{"compound": "TiO2", "space_group": "No. 141", "system": "anatase structure", "method": "r2SCAN meta-GGA", "QTAIM atomic charge of O surrounded by 3 Ti [e]": -1.18, "QTAIM atomic charge of Ti surrounded by 6 O [e]": 2.36}
{"compound": "monoclinic HfO2", "space_group": "No. 14", "system": "C-Sc pair (CO–ScHf), charge +3, on the O site with 3 Hf at 2.04 to 2.14 Å", "method": "r2SCAN meta-GGA", "net Bader charge of one oxygen atom located 3.0 Å from the center of the defect, for the higher-valued of 2 kinds of site there [e]": -1.27, "Bader atomic charge at a single O site (distance to defect centre: 3.2 Å) [e]": -1.30, "Bader atomic charge at a single Hf site (distance to defect centre: 3.3 Å) [e]": 2.60, "Bader atomic charge at a single O site (distance to defect centre: 3.3 Å) [e]": -1.33, "Bader atomic charge at a single O site (distance to defect centre: 3.4 Å) [e]": -1.29, "O Bader charge (mean of 2 atoms, 3.5 Å from defect centre) [e]": -1.33}
{"compound": "hydroxylated β-Ga2O3(010), with 5.8 terminal OH and 5.8 bridging OH per nm²", "system": "surface O atom (bonded to H and Ga, and to Al of the adsorbate; 0.1 Å below the adsorbate-free surface's top heavy atom; one of 2 alike) beside the adsorbed product of the step O-H* + AlCl3 → O-AlCl2* + HCl, coverage 0.73 per nm²", "method": "r²SCAN on r²SCAN+rVV10 geometries", "remark": "the product may have lower forms", "Bader effective charge of oxygen in the ground state [e]": -1.39, "final-state partial charge on O from Bader analysis, including the charge of the core hole [e]": -0.86, "range (max − min) of O 1s shifts over like atoms in the initial-state approximation [eV]": 0.10}
{"compound": "α-quartz SiO2", "space_group": "P3221", "system": "B on Si's site next to Mg on Si's site, charge -1", "method": "r2SCAN meta-GGA", "Bader atomic charge at a single O site (distance to defect centre: 1.5 Å) [e]": -0.81, "Bader atomic charge at a single O site (distance to defect centre: 2.4 Å) [e]": -1.60, "Bader atomic charge at a single O site (distance to defect centre: 2.5 Å) [e]": -1.61, "partial charge q from Bader analysis of one O atom 2.6 Å away from the defect center, the lower in signed value of 2 types there [e]": -1.58, "net Bader charge of one oxygen atom located 2.6 Å from the center of the defect, for the higher-valued of 2 kinds of site there [e]": -0.87, "Bader atomic charge at a single O site (distance to defect centre: 2.9 Å) [e]": -1.61}
{"compound": "W2C", "space_group": "P-31m", "system": "O trapped at a vacancy of W, O next to 3 W and 1 C", "method": "r2SCAN meta-GGA", "O Bader charge [e]": -1.11, "Bader atomic volume of oxygen [Å3]": 9.9}
{"compound": "clean (-111) face of ZrO2 in the monoclinic phase", "system": "surface O atom (bonded to H and 2 Zr; donating an H bond to S; 0.1 Å above the adsorbate-free surface's top heavy atom) beside reacted MeSH (split into CH3S (on Zr) and H (on O)), coverage 0.75 per nm²", "method": "r²SCAN on r²SCAN+rVV10 geometries", "remark": "other products may be lower", "Bader effective charge of oxygen in the ground state [e]": -1.33, "final-state partial charge on O from Bader analysis, including the charge of the core hole [e]": -0.85}
{"compound": "clean (111) surface of copper", "system": "O atom (bonded to P, and to Cu of the surface) of intact adsorbed PO(OMe)3, coverage 1.14 per nm²", "method": "r²SCAN on r²SCAN+rVV10 geometries", "Bader effective charge of oxygen in the ground state [e]": -1.47, "final-state partial charge on O from Bader analysis, including the charge of the core hole [e]": -0.86, "adsorbate's uptake of Bader electrons in response to core ionisation (overstates the charge transfer)": 0.33}
{"compound": "bixbyite In2O3", "space_group": "No. 206", "system": "C-Mo pair (CO–MoIn), charge +3, on the In site with 6 O at 2.18 Å, atom: O with 1 C at 1.34 Å and 2 In at 2.19 to 2.45 Å, 1.3 Å from the defect", "method": "r2SCAN meta-GGA", "ground-state partial charge on oxygen from Bader analysis [e]": -1.26, "shift in the QTAIM atomic charge of O from its value in the defect-free crystal [e]": 0.03}
{"compound": "a-InGaZnO4 with OH coverage of 6.9 nm⁻²", "system": "surface O atom (bonded to Ga, and to Ga of the adsorbate; accepting an H bond from O; 0.6 Å below the adsorbate-free surface's top heavy atom) beside the adsorbed product of the step O-Ga(NMe2)2* + H2O → O-Ga(NMe2)(OH)* + HNMe2 (earlier: Ga(NMe2)3 monomer binds at O-H and loses NMe2 as HNMe2), coverage 0.86 per nm²", "method": "r²SCAN on r²SCAN+rVV10 geometries", "remark": "one small patch, and a learned potential made the glass; the surface is metastable, as it has a lower form; the product may have lower forms", "Bader effective charge of oxygen in the ground state [e]": -1.26, "final-state partial charge on O from Bader analysis, including the charge of the core hole [e]": -0.75}
{"compound": "wurtzite (B4) ZnO with a bare (10-10) surface", "system": "surface O atom (bonded to 4 Zn; 0.1 Å below the adsorbate-free surface's top heavy atom) beside the adsorbed product of the step WF6 → WF5* + F*, coverage 0.75 per nm²", "method": "r²SCAN on r²SCAN+rVV10 geometries", "remark": "the product may have lower forms", "Bader effective charge of oxygen in the ground state [e]": -1.26, "final-state partial charge on O from Bader analysis, including the charge of the core hole [e]": -0.79}
{"compound": "sapphire (Al2O3)", "system": "Ge-Y pair (GeAl–YAl), charge -1", "method": "r2SCAN meta-GGA", "O Bader charge (mean of 3 atoms, 2.9 Å from defect centre) [e]": -1.62, "Bader atomic charge at a single O site (distance to defect centre: 3.3 Å) [e]": -1.61, "Bader atomic charge at a single O site (distance to defect centre: 3.5 Å) [e]": -1.64, "Bader atomic charge at a single O site (distance to defect centre: 3.7 Å) [e]": -1.62, "Bader atomic charge at a single O site (distance to defect centre: 3.9 Å) [e]": -1.67, "Bader atomic charge at a single O site (distance to defect centre: 4.0 Å) [e]": -1.64}
{"compound": "HfSiO4", "space_group": "No. 141", "system": "P-vacancy pair (PSi–VO), charge -1", "method": "r2SCAN meta-GGA", "O Bader charge (mean of 2 atoms, 3.2 Å from defect centre) [e]": -1.49, "partial charge q from Bader analysis of one O atom 3.3 Å away from the defect center, the lower in signed value of 2 types there [e]": -1.51, "net Bader charge of one oxygen atom located 3.3 Å from the center of the defect, for the higher-valued of 2 kinds of site there [e]": -1.44, "Bader atomic charge at a single Hf site (distance to defect centre: 3.4 Å) [e]": 2.72, "O Bader charge (mean of 2 atoms, 3.7 Å from defect centre) [e]": -1.49, "Bader atomic charge at a single Hf site (distance to defect centre: 4.1 Å) [e]": 2.69}
{"compound": "rock-salt MgO", "system": "B-Sc pair (BMg–ScMg), charge +2", "method": "r2SCAN meta-GGA", "O Bader charge (mean of 2 atoms, 1.7 Å from defect centre) [e]": -1.55, "Bader atomic charge at a single O site (distance to defect centre: 1.9 Å) [e]": -1.66, "Bader atomic charge at a single O site (distance to defect centre: 2.6 Å) [e]": -1.60, "O Bader charge (mean of 3 atoms, 2.7 Å from defect centre) [e]": -1.65, "Bader atomic charge at a single O site (distance to defect centre: 3.0 Å) [e]": -1.60, "Mg Bader charge (mean of 2 atoms, 3.6 Å from defect centre) [e]": 1.66}
{"compound": "hexagonal La2O3", "system": "N-Si pair (NO–SiLa), charge +2, on the O site with 4 La at 2.37 to 2.45 Å", "method": "r2SCAN meta-GGA", "Bader atomic charge at a single O site (distance to defect centre: 2.1 Å) [e]": -1.54, "Bader atomic charge at a single O site (distance to defect centre: 2.2 Å) [e]": -0.96, "Bader atomic charge at a single O site (distance to defect centre: 2.5 Å) [e]": -1.55, "Bader atomic charge at a single O site (distance to defect centre: 2.6 Å) [e]": -1.55, "Bader atomic charge at a single La site (distance to defect centre: 2.9 Å) [e]": 2.07, "Bader atomic charge at a single O site (distance to defect centre: 3.2 Å) [e]": -1.38}
{"compound": "chlorine-passivated Si(111) surface with one Cl per outermost Si atom", "system": "O atom (in O2Ru; bonded to Ru) of reacted RuO4 (split into ClO2Ru (with Cl from the slab, on Si) and 2 × O (on Si)), coverage 0.87 per nm²", "method": "r²SCAN on r²SCAN+rVV10 geometries", "remark": "other products may be lower; less sure, as electrons probably drifted into a level that the hole pulls down", "final-state partial charge on O from Bader analysis, including the charge of the core hole [e]": -0.38, "adsorbate's uptake of Bader electrons in response to core ionisation (overstates the charge transfer)": 0.78}
{"compound": "monoclinic HfO2(010) film with Mo(110) top and bottom electrodes and 5.6 × 10¹⁴ cm⁻² of extra oxygen", "system": "O atom (bonded to 1 Hf at 2.10 Å and 3 Mo at 2.11 to 2.29 Å; 2.2 Å from the defect's centre; 1.5 Å into the monoclinic HfO2(010) from the electrode's outer plane) at an O vacancy (1.7 Å into the monoclinic HfO2(010) from the electrode's outer plane) in a stack", "method": "r2SCAN meta-GGA", "remark": "one small model of the interface", "Bader atomic charge QB(O) in the electronic ground state [e]": -1.28, "number of extra electrons on the core-ionised atom in bands within approximately 1 eV of the Fermi level": -0.01}
{"compound": "orthorhombic Hf0.5Zr0.5O2 thin film between (111)-oriented TiN electrodes", "system": "added O atom (bonded to 6 Ti at 2.13 to 2.25 Å; 1.2 Å into the electrode from the electrode's outer plane that the polarization points towards) at O on N's site (1.2 Å into the electrode from the electrode's outer plane that the polarization points towards) in a stack", "method": "r2SCAN meta-GGA", "remark": "one small model of the interface; the stack's own moments are left out", "Bader atomic charge QB(O) in the electronic ground state [e]": -1.48}
{"compound": "Mo(110)-(2×1) with 0.5 ML of O in threefold hollow sites", "system": "O atom (bonded to C and Si; one of 2 alike) of intact adsorbed Si(OEt)4, coverage 0.89 per nm²", "method": "r²SCAN on r²SCAN+rVV10 geometries", "remark": "at best metastable, as a reacted form is lower; the hole is probably overscreened in this small cell", "final-state partial charge on O from Bader analysis, including the charge of the core hole [e]": -0.79, "adsorbate's uptake of Bader electrons in response to core ionisation (overstates the charge transfer)": 0.28}
{"compound": "bixbyite Y2O3", "system": "Si-vacancy pair (SiY–VY), charge -2, on the Y site with 6 O at 2.25 to 2.33 Å, atom: O with 1 Si at 1.64 Å and 2 Y at 2.43 to 2.46 Å, 1.6 Å from the defect", "method": "r2SCAN meta-GGA", "ground-state partial charge on oxygen from Bader analysis [e]": -1.58, "shift in the QTAIM atomic charge of O from its value in the defect-free crystal [e]": -0.11}